Simulation summary

| compound | method | remark | base-10 logarithm of an upper limit to the limiting high-pressure rate constant k∞ in cm³ molecule⁻¹ s⁻¹ at 100 °C | base-10 logarithm of an upper limit to the limiting high-pressure rate constant k∞ in cm³ molecule⁻¹ s⁻¹ at 200 °C | base-10 logarithm of an upper limit to the limiting high-pressure rate constant k∞ in cm³ molecule⁻¹ s⁻¹ at 300 °C | base-10 logarithm of an upper limit to the limiting high-pressure rate constant k∞ in cm³ molecule⁻¹ s⁻¹ at 400 °C |
|---|---|---|---|---|---|---|
| gas-phase ligand exchange Ga(CH3)3 + Al(N(CH3)2)3 → Ga(N(CH3)2)(CH3)2 + Al(N(CH3)2)2(CH3) | collision-limit rate theory on PW6B95-D3(BJ)//ωB97X-D3(BJ) | not checked against measurements; no saddle was found, and the real rate may be far lower; the pair may be trapped as a complex | -10.8 | -10.4 | -10.1 | -9.9 |